Computed values

Crystal & Case & Method & Remark & Result \\
\hline
amorphous SiO2 film surface with an areal OH density of 4.1/nm² & reaction O-[C3H9Si]* + GaCl3 → O-GaCl2* + [C3H9Si]Cl at a full inhibitor layer of (dimethylamino)trimethylsilane (bound by SiMe3(NMe2) + H* → SiC3H9* + C2H7N; 2.8 per nm²), less one molecule per cell,, 1.45 nm² periodic slab, gas held at 10 Pa & transition-state theory on r2SCAN+rVV10 & not checked against measurements; one patch of a glass that a learned potential made; the slab has a lower form; with estimated vibrations & log10 of the net rate per site in s⁻¹, ignoring competing reactions (150 °C) -6.7; log10 of the net rate per site in s⁻¹, ignoring competing reactions (250 °C) -5.4; log10 of the net rate per site in s⁻¹, ignoring competing reactions (350 °C) -4.7 \\
amorphous HfO2 with 6.7 OH per nm² & reaction [C6H4N3]* + HfCp(NMe2)3 → NMe2* + [C6H4N3]Hf(C5H5)(NMe2)2* (HfCp(NMe2)3 = (cyclopentadienyl)tris(dimethylamido)hafnium) at a full inhibitor layer of benzotriazole (bound by benzotriazole + OH* → C6H4N3* + H2O; 4.2 per nm²), 1.19 nm² cell, gas at 10 Pa & transition-state theory on r2SCAN+rVV10 & not checked against measurements; a higher saddle may lie on the way; a product has no bond to the surface, and might desorb; from a constrained structure, not a true saddle; one patch of a glass that a learned potential made; with estimated vibrations & log10 of the net rate per site in s⁻¹, ignoring competing reactions (150 °C) -30.6; log10 of the net rate per site in s⁻¹, ignoring competing reactions (250 °C) -26.1; log10 of the net rate per site in s⁻¹, ignoring competing reactions (350 °C) -23.1 \\
bare TiN(100) & reaction ZrCp(NMe2)3 → Zr(C5H5)(NMe2)2* + NMe2* (ZrCp(NMe2)3 = (cyclopentadienyl)tris(dimethylamido)zirconium) at a full inhibitor layer of butanethiol (bound by BuSH → C4H9S* + ½ H2; 5.6 per nm²), 1.78 nm² cell, gas at 10 Pa & transition-state theory on r2SCAN+rVV10 & not checked against measurements; a surface atom is drawn up, over an unknown barrier; from a constrained structure, not a true saddle; its electronic state is in doubt; the final products' energy is unknown; the inhibitors move aside, over an unknown barrier; the reference layer relaxed to a lower form; with estimated vibrations & log10 of the net rate per site in s⁻¹, ignoring competing reactions (150 °C) -71.3; log10 of the net rate per site in s⁻¹, ignoring competing reactions (250 °C) -59.0; log10 of the net rate per site in s⁻¹, ignoring competing reactions (350 °C) -50.7 \\
bare Ru(0001) & reaction HfCl4 → HfCl3* + Cl* at a full inhibitor layer of isopropanol (bound by iPrOH → C3H7O* + ½ H2; 3.8 per nm²), 1.57 nm² cell, gas at 10 Pa & transition-state theory on r2SCAN+rVV10 & not checked against measurements; from a constrained structure, not a true saddle; the inhibitors move aside, over an unknown barrier; the top may be a constrained point on the way into the layer; with estimated vibrations & log10 of the net rate per site in s⁻¹, ignoring competing reactions (250 °C) 1.0; log10 of the net rate per site in s⁻¹, ignoring competing reactions (350 °C) 0.8 \\
bare (110) face of tungsten & reaction Mo(NtBu)2(NMe2)2 → Mo(NtBu)2(NMe2)* + NMe2* (Mo(NtBu)2(NMe2)2 = bis(tert-butylimido)bis(dimethylamido)molybdenum) at a full inhibitor layer of butanethiol (bound by BuSH → C4H9S* + ½ H2; 6.1 per nm²), less one molecule per cell,, 1.48 nm² periodic slab, gas held at 10 Pa & transition-state theory on rev-vdW-DF2//r2SCAN+rVV10 & not checked against measurements; a surface atom is drawn up, over an unknown barrier; from a constrained structure, not a true saddle; the final products' energy is unknown; the reference layer relaxed to a lower form; with estimated vibrations & log10 of the net rate per site in s⁻¹, ignoring competing reactions (150 °C) -79.3; log10 of the net rate per site in s⁻¹, ignoring competing reactions (250 °C) -65.4; log10 of the net rate per site in s⁻¹, ignoring competing reactions (350 °C) -56.0 \\
bare (110) face of molybdenum & reaction MoF6 → MoF4* + F* + F* at a full inhibitor layer of (dimethylamino)trimethylsilane (bound by SiMe3(NMe2) → SiC5H14N* + ½ H2; 2.0 per nm²), 1.54 nm² periodic slab, gas held at 10 Pa & transition-state theory on optB88-vdW//r2SCAN+rVV10 & not checked against measurements; other bonds change too; the inhibitors move aside, over an unknown barrier; with estimated vibrations & log10 of the net rate per site in s⁻¹, ignoring competing reactions (250 °C) 4.2; log10 of the net rate per site in s⁻¹, ignoring competing reactions (400 °C) 4.1; log10 of the net rate per site in s⁻¹, ignoring competing reactions (550 °C) 4.1 \\
amorphous Al2O3 film surface with an areal OH density of 7.2/nm² & reaction O-H* + WF6 → O-WF5* + HF at a full inhibitor layer of (dimethylamino)trimethylsilane (bound by SiMe3(NMe2) + H* → SiC3H9* + C2H7N; 2.7 per nm²), 1.11 nm² periodic slab, gas held at 10 Pa & transition-state theory on HSE06-D3(BJ)//r2SCAN+rVV10 & not checked against measurements; one patch of a glass that a learned potential made; the slab has a lower form; with estimated vibrations & log10 of the net rate per site in s⁻¹, ignoring competing reactions (250 °C) -12.6; log10 of the net rate per site in s⁻¹, ignoring competing reactions (400 °C) -9.9; log10 of the net rate per site in s⁻¹, ignoring competing reactions (550 °C) -8.2 \\
bare (111) face of copper & reaction Ru(EtCp)2 → Ru(EtCp)* + EtCp* (Ru(EtCp)2 = bis(ethylcyclopentadienyl)ruthenium) at a full inhibitor layer of imidazole (bound by imidazole → C3H3N2* + ½ H2; 6.1 per nm²), less one molecule per cell,, 1.48 nm² periodic slab, gas held at 10 Pa & transition-state theory on r2SCAN+rVV10 & not checked against measurements; a surface atom is drawn up, over an unknown barrier; from a constrained structure, not a true saddle; its electronic state is in doubt; the final products' energy is unknown; with estimated vibrations & log10 of the net rate per site in s⁻¹, ignoring competing reactions (150 °C) -48.4; log10 of the net rate per site in s⁻¹, ignoring competing reactions (250 °C) -39.3; log10 of the net rate per site in s⁻¹, ignoring competing reactions (350 °C) -33.0 \\